First-principles data

Y2HgS4 (I-4m2) was studied in AFQMC on cohesion (against r2SCAN+rVV10), where its AFQMC correction to the cohesive energy equals -0.08 eV/atom.

Within AFQMC on cohesion (against r2SCAN), AsO₃Tl (P2₁, No. 4) is found to have an AFQMC correction to the cohesive energy of 0.06 eV/atom.